Calculations on Ta2WAl(110) (space group P4/mmm) (d_slab = 4.7 Å) with HSE06 hybrid DFT yield a theoretical E_gap of 0.00 eV.

With r2SCAN meta-GGA, we obtain for SnGe5Si2 (space group I-4) a ΔEf of 0.03 eV atom⁻¹.

Calculations on Ru2Cu3Pt5Al4 (space group Amm2) with HSE06 hybrid DFT (remark: doubtful: it includes the strain energy of another functional's geometry) yield a ΔEf of -0.34 eV atom⁻¹.

With vdW-DF3-opt2, we obtain for neutral boron at an interstitial site in Y3PdIn2Al3 (space group P31m) (27-atom host supercell) an electronic density of states near the Fermi level (within about 0.4 eV) of 0.390 states/eV per atom.

Calculations on the (010) surface of InAl2N3 (space group Imm2) (14.6 Å film) with r2SCAN meta-GGA yield a surface energy per unit area of 2.37 J/m².

With GW (G₀W₀@HSE06), we obtain for MgPbF6 (space group R-3) a theoretical energy gap between occupied and unoccupied states of 7.644 eV.

With HSE06 hybrid DFT, we obtain for La substituting for Sr in Sr2VPO7 (space group Cm) (1 in 6) a substitution energy E_sub of -0.89 eV.

Calculations on Li substituting for Au in Mn2AuC (space group R-3m) (14.3% Li) with r²SCAN+rVV10 yield an electronic density of states near the Fermi level (within about 0.4 eV) of 0.373 states/eV per atom, a degree of spin polarisation around EF of -45.53 %, a net spin magnetic moment per cell of 39.31 μ_B and a maximum atom-resolved spin moment of 2.940 μ_B.

Calculations on BeZnSe2(110) (space group Pmn2_1) (d_slab = 10.2 Å) with r2SCAN meta-GGA yield a theoretical E_gap of 2.07 eV.

With PET-OMAD-S (machine-learned potential), we obtain for a neutral vacancy on the zinc sublattice (14-fold site) in Rh2AgZn3 (space group Cmmm) (supercell size: 24 atoms, reference: pure elements) a defect formation energy of 2.38 eV.

Calculations on Y2Mn2Ga2B (space group C2/m) with HSE06 hybrid DFT yield an electronic density of states near the Fermi level (within about 0.4 eV) of 0.359 states/eV per atom.

Calculations on an indium dopant on a tin site in SnGe5Se5Te (space group P3m1) (1/4 substitution) with r2SCAN meta-GGA yield a substitution energy E_sub of -0.06 eV.